At the PBE+U level, Mn₅MgO₇F (space group No. 160) shows a net spin moment of 0.9 μ_B/atom. At the DFT-PBEsol level, cementite-type Co₃C shows a net spin moment of 0.7 μ_B/atom. According to DFT-HSE06, Mn₅HgSe₂Te₄ (space group No. 156) has a net spin moment of 2.1 μ_B/atom. According to PBE+U, K2MnP2O7 (space group P-421m) has a net spin moment of 0.0 μ_B/atom. According to DFT (LDA), CoPt2Cu (space group Pmmm) has a net spin moment of 0.6 μ_B/atom. According to DFT-PBEsol, AgTi₃ (space group No. 221) (+2% biaxial strain in the (001) plane) (remark: doubtful: differences from other cells or methods may come from unequal k-meshes, smearings or other settings) has a net spin moment of 0.0 μ_B/atom. At the DFT-PBEsol level, Cu₂MnZr (space group No. 99) shows a net spin moment of 0.8 μ_B/atom. At the DFT-PBEsol level, Mn3FeNi4 (space group P4/mmm) shows a net spin moment of 2.0 μ_B/atom.